First-principles data

Cl on Se's site beside Cl on Se's site in the same plane in free-standing monolayer 2H-WSe2 / rev-vdW-DF2 (remark: not checked against measurements) / E_f(q = 0), Cl2 gas and solid Se references: 1.66 eV
Ir_Mo defect in a free-standing 2H-MoSe2 monolayer / HSE06 (remark: a hybrid suits the metal reservoir poorly; a lower bound, as the guest's own compounds aren't counted; not checked against measurements) / neutral dopant formation energy in Mo-rich conditions with fcc Ir as the dopant reference: 3.23 eV / neutral dopant formation energy in Se-rich conditions with fcc Ir as the dopant reference: 0.92 eV
NH on S's site in free-standing monolayer 2H-MoS2 / rev-vdW-DF2 (remark: not checked against measurements) / formation energy when neutral (from N2 gas, H2 gas and α-S): 0.14 eV
Pb_W defect in a free-standing 2H-WS2 monolayer / rev-vdW-DF2 (remark: the same atoms are lower as another defect; not checked against measurements) / neutral defect formation energy E_f with respect to fcc lead and bcc tungsten: 6.80 eV
H adsorbed on free-standing single-layer 2H-MoTe2 / HSE06 (remark: the same atoms are lower as another defect; not checked against measurements) / zero-charge defect formation energy, H2 gas reservoir: 1.62 eV
Ag substitutional at the Pt site of freestanding single-layer 1T-PtSe2 / HSE06 (remark: a hybrid suits the metal reservoir poorly; a lower bound, as the guest's own compounds aren't counted; not checked against measurements) / neutral dopant formation energy in Pt-rich conditions with fcc Ag as the dopant reference: 3.04 eV / neutral dopant formation energy in Se-rich conditions with fcc Ag as the dopant reference: 1.48 eV
Ge substitutional at the Sn site of freestanding single-layer 1T-SnS2 / HSE06 (remark: not checked against measurements) / formation energy when neutral (from diamond-structure Ge and α-Sn): 0.81 eV
Nb on B's site in free-standing monolayer h-BN / rev-vdW-DF2 (remark: depends on the cell's size; not checked against measurements) / defect formation energy (DFE) at q = 0 vs. Nb(bcc) and B(α): 6.21 eV